First-principles data

| compound | symmetry | system | functional | remark | surface energy γ [J m⁻²] |
|---|---|---|---|---|---|
| Bi2InCdRb(20-1) | P2/m | - | r²SCAN+rVV10 | - | 0.39 |
| KCoO2 | P1 | (110) surface | r2SCAN meta-GGA | - | 0.33 |
| NbMg2N3(10-1) | Cc | - | r2SCAN meta-GGA | - | 1.27 |
| Cr2ThGe2(104) | I4/mmm | - | DFT (PBEsol) | - | 1.59 |
| Mn2MgCa2O2N2(110) | I4/mmm | - | r2SCAN meta-GGA | perhaps lowered by a distortion | 1.63 |
| HgSn2SbAs | Imma | (001) surface | r²SCAN+rVV10 | - | 0.29 |
| CoPd5Si2 | P-1 | (10-1) surface | r2SCAN meta-GGA | perhaps lowered by a distortion | 1.53 |
| Al2MgSe4(001) | P-42m | - | r²SCAN+rVV10 | - | 0.68 |